Simulation summary

Q: What does PBE give for neutral fluorine at an interstitial site in K3Ta2NbO9 (P4/mmm) (30-atom cell)?
A: The total spin moment per cell is 1 Bohr magnetons and the max. atomic spin moment m_s is 0.522 Bohr magnetons.

Task: estimate the PBEsol result for a germanium substitutional on phosphorus (site 5 of 5) in LiP5 (Pna21) (1 in 20).
Answer: total spin moment per cell 0.901 Bohr magnetons and max. atomic spin moment m_s 0.227 Bohr magnetons

Q: What does PBE give for a neutral phosphorus-site vacancy (site 1 of 4) in ordered AlP0.8As0.2 (R3m) (30-atom cell) (remark: doubtful)?
A: The total spin moment per cell is 0.334 Bohr magnetons and the max. atomic spin moment m_s is 0.024 Bohr magnetons.

Task: estimate the PBE+D3(BJ) result for a neutral antimony-site vacancy (next to 3 Se and 3 Te) in ordered BiSbSe0.5Te2.5 (Cm) (30-atom cell) (remark: doubtful).
Answer: total spin moment per cell 0.203 Bohr magnetons and max. atomic spin moment m_s 0.014 Bohr magnetons

Task: estimate the PBEsol result for Sc substituting for Ti (site 1 of 2) in Ba2SrTi3O9 (Pm) (1 in 6) (remark: doubtful).
Answer: total spin moment per cell 0.473 Bohr magnetons and max. atomic spin moment m_s 0.055 Bohr magnetons

Q: What does PBEsol give for an iodine substitutional on tellurium in a sheet of BiSbSe2Te (14.3% I) (remark: doubtful)?
A: The total spin moment per cell is 0.129 Bohr magnetons and the max. atomic spin moment m_s is 0.004 Bohr magnetons.

Q: What does PBEsol give for a carbon substitutional on nitrogen in cubic aluminum nitride (F-43m) (1 in 16)?
A: The total spin moment per cell is 0.998 Bohr magnetons and the max. atomic spin moment m_s is 0.260 Bohr magnetons.

Q: What does PBE give for a neutral Pb-on-Te antisite (site 1 of 2) in Pb3Cd2S3Te2 (Cm) (30-atom cell) (remark: doubtful)?
A: The total spin moment per cell is 0.222 Bohr magnetons and the max. atomic spin moment m_s is 0.124 Bohr magnetons.

Q: What does PBEsol give for a neutral boron-site vacancy in cristobalite-type boron arsenate (30-atom cell)?
A: The total spin moment per cell is 3 Bohr magnetons and the max. atomic spin moment m_s is 0.554 Bohr magnetons.

Task: estimate the PBE+D4 result for a silicon substitutional on gallium (site 5 of 8) in ordered GaSe0.625S0.375 (P3m1) (12.5% Si) (remark: doubtful).
Answer: total spin moment per cell 0.362 Bohr magnetons and max. atomic spin moment m_s 0.166 Bohr magnetons

Q: What does PBE+D3(BJ) give for a neutral Se vacancy (site 3 of 3) in Hf2ZrSe6 (P-3m1) (36-atom cell) (remark: doubtful: the moment doesn't fit the electron count, so bands are partly filled on this k-mesh)?
A: The total spin moment per cell is 1.642 Bohr magnetons and the max. atomic spin moment m_s is 0.190 Bohr magnetons.

Q: What does LDA give for a bismuth substitutional on tungsten in 2H-tungsten diselenide (P63/mmc) (1 in 8) (remark: doubtful)?
A: The total spin moment per cell is 0.001 Bohr magnetons and the max. atomic spin moment m_s is 0.000 Bohr magnetons.

Task: estimate the r2SCAN result for a neutral nitrogen-site vacancy (site 4 of 8) in ordered Sn0.5Ge1.5SiN4 (Pm) (28-atom cell) (remark: doubtful).
Answer: total spin moment per cell 0.500 Bohr magnetons and max. atomic spin moment m_s 0.032 Bohr magnetons

Q: What does PBE give for a neutral H interstitial in RbKH2 (R-3m) (28-atom cell)?
A: The total spin moment per cell is 1 Bohr magnetons and the max. atomic spin moment m_s is 0.028 Bohr magnetons.

Task: estimate the PBEsol result for a neutral nitrogen-site vacancy (site 1 of 6) in GaAl5N6 (P3m1) (48-atom cell) (remark: doubtful).
Answer: total spin moment per cell 0.376 Bohr magnetons and max. atomic spin moment m_s 0.021 Bohr magnetons

Q: What does PBE give for a neutral magnesium-site vacancy (site 1 of 6) in ordered Mg3Sb0.5As1.5 (Cm) (30-atom cell) (remark: doubtful)?
A: The total spin moment per cell is 0.284 Bohr magnetons and the max. atomic spin moment m_s is 0.021 Bohr magnetons.